Calculated properties

formula, case, functional, remark, nuclear quadrupole coupling constant C_Q of ¹⁷O [MHz]
non-crystalline InGaZnO₄, "O atom (bonded to 2 Ga and 1 Zn at 1.85 to 1.95 Å) (the higher in coupling of 2 such), pristine, quenched model 8", LAK on r2SCAN geometries, such values missed their lab check; a learned potential made the glass, 4.58